Within PBEsol, a (100) film of Fe2RhAu (about 8 Å thick ({110} on the underlying tetragonal axes)) is found to have a lattice constant a of 3.816 Å, a unit cell dimension b of 7.404 Å, a ⟨d_NN⟩ of 2.577 Å and a thickness excluding van der Waals radii of 5.932 Å.
Within r²SCAN, La3Ru2 [R-3c] is found to have a lattice constant a of 7.267 Å and a c-axis lattice parameter of 18.78 Å.
Within r²SCAN, an In-on-Ir substitution (In(Ir)) in Ca4IrO6 [R-3c] (1 in 4) is found to have a lattice constant a of 9.406 Å, a c-axis lattice parameter of 11.17 Å, a doped-site bond distance d_avg, averaged over the 6 nearest neighbours of 2.162 Å and a change in cell volume per atom of 2.136 %.
Within PBEsol, SnTe2 [P-3m1] is found to have a lattice constant a of 4.275 Å, a c-axis lattice parameter of 5.713 Å, a ρ of 6.867 g/cm3, a ⟨d_NN⟩ of 3.028 Å and a minimum atomic pair distance r_min of 3.028 Å.
A Ru-on-Fe substitution (Ru(Fe)) in MnFe2Ga3 [Cmmm] (1 in 12) was studied in r²SCAN (remark: doubtful: two programs disagree under PBEsol), where its lattice constant a equals 3.753 Å.
A Rh-on-Bi substitution (Rh(Bi)) (6-fold site) in laitakarite (Bi4Se3) [R-3m] (1 in 16) was studied in r²SCAN+D3(BJ), where its lattice constant a equals 4.249 Å, its c-axis lattice parameter equals 39.70 Å, its doped-site bond distance d_avg, averaged over the 6 nearest neighbours equals 2.573 Å and its change in cell volume per atom equals -3.397 %.
Within r²SCAN, a Ga-on-In substitution (Ga(In)) in InBiO4 [P2/c] (1 in 4) is found to have a lattice constant a of 4.876 Å, a unit cell dimension b of 5.829 Å, a c-axis lattice parameter of 5.343 Å, a doped-site bond distance d_avg, averaged over the 6 nearest neighbours of 2.024 Å and a change in cell volume per atom of -3.096 %.
A P-on-Te substitution (P(Te)) (site 1 of 5) in Cd5ZnSeTe5 [Cm] (1 in 15) was studied in r²SCAN, where its lattice constant a equals 16.75 Å, its unit cell dimension b equals 4.479 Å, its c-axis lattice parameter equals 10.76 Å, its doped-site bond distance d_avg, averaged over the 4 nearest neighbours equals 2.460 Å and its change in cell volume per atom equals -1.944 %.
YRe4Si2 [P42/mnm] was studied in r²SCAN, where its lattice constant a equals 7.354 Å and its c-axis lattice parameter equals 4.131 Å.
Within r²SCAN+rVV10, MnC6N6H8O2 [C2/m] is found to have a lattice constant a of 12.06 Å, a unit cell dimension b of 7.484 Å and a c-axis lattice parameter of 6.429 Å.
A Pb-on-Al substitution (Pb(Al)) in delafossite AgAlO2 [R-3m] (1 in 7) was studied in r²SCAN, where its lattice constant a equals 2.958 Å, its c-axis lattice parameter equals 18.68 Å, its doped-site bond distance d_avg, averaged over the 6 nearest neighbours equals 2.205 Å and its change in cell volume per atom equals 7.167 %.
A Cl-on-Se substitution (Cl(Se)) in AgZn2GaSe4 [I-42m] (1 in 16) was studied in r²SCAN, where its lattice constant a equals 5.809 Å, its c-axis lattice parameter equals 11.40 Å, its doped-site bond distance d_avg, averaged over the 4 nearest neighbours equals 2.659 Å and its change in cell volume per atom equals 1.183 %.
A Se-on-As substitution (Se(As)) (site 3 of 5) in In2Al4PAs5 [Cm] (1 in 15) was studied in r²SCAN, where its lattice constant a equals 13.61 Å, its unit cell dimension b equals 4.071 Å, its c-axis lattice parameter equals 11.56 Å, its doped-site bond distance d_avg, averaged over the 4 nearest neighbours equals 2.633 Å and its change in cell volume per atom equals 0.133 %.
LaNi6Si4 [P-6m2] was studied in r²SCAN, where its lattice constant a equals 6.616 Å and its c-axis lattice parameter equals 3.770 Å.
P substituting for Se (site 2 of 3) in Zn6S2Se3Te [Cm] (1 in 9) was studied in r²SCAN, where its lattice constant a equals 13.22 Å, its unit cell dimension b equals 3.944 Å, its c-axis lattice parameter equals 11.35 Å, its doped-site bond distance d_avg, averaged over the 4 nearest neighbours equals 2.292 Å and its change in cell volume per atom equals -0.863 %.
MgY2Se3 [I4/mmm] was studied in r²SCAN, where its lattice constant a equals 3.992 Å, its c-axis lattice parameter equals 17.30 Å, its ρ equals 5.288 g/cm3, its ⟨d_NN⟩ equals 2.767 Å and its minimum atomic pair distance r_min equals 2.696 Å.
Within PBEsol, a N-on-O substitution (N(O)) in K3FeO2 [P41212] (1 in 8) is found to have a lattice constant a of 6.062 Å, a c-axis lattice parameter of 14.32 Å, a d_avg (doped site to nearest atom) of 1.671 Å and a change in cell volume per atom of 0.654 %.
Cd3HgZn2Te6 [P3m1] was studied in PBEsol, where its lattice constant a equals 4.487 Å and its c-axis lattice parameter equals 22.08 Å.
A Hf-on-Ti substitution (Hf(Ti)) in ZrTiCu [P4/nmm] (1 in 8) was studied in r²SCAN, where its lattice constant a equals 3.094 Å, its c-axis lattice parameter equals 10.89 Å, its doped-site bond distance d_avg, averaged over the 8 nearest neighbours equals 2.818 Å and its change in cell volume per atom equals 1.345 %.
Sr3NbTi2O9 [P-3m1] was studied in r²SCAN, where its lattice constant a equals 5.587 Å and its c-axis lattice parameter equals 6.851 Å.
Within r²SCAN, TiMoSi [Pnma] is found to have a lattice constant a of 6.728 Å, a unit cell dimension b of 3.350 Å and a c-axis lattice parameter of 8.054 Å.
Within r²SCAN, a Ga-on-Zn substitution (Ga(Zn)) (site 2 of 4) in Mg3AuZn8 [R3m] (12.5% Ga) is found to have a lattice constant a of 5.111 Å, a c-axis lattice parameter of 25.23 Å, a doped-site bond distance d_avg, averaged over the 6 nearest neighbours of 2.601 Å and a change in cell volume per atom of 1.572 %.
Within r²SCAN, a Mg-on-In substitution (Mg(In)) (next to 12 In) in ordered In0.875Al0.125 [Fm-3m] (1 in 28) is found to have a lattice constant a of 9.261 Å, a doped-site bond distance d_avg, averaged over the 12 nearest neighbours of 3.228 Å and a change in cell volume per atom of -1.274 %.
ZrMoSi4C6 [Pmm2] was studied in r²SCAN, where its lattice constant a equals 3.160 Å, its unit cell dimension b equals 3.183 Å and its c-axis lattice parameter equals 13.94 Å.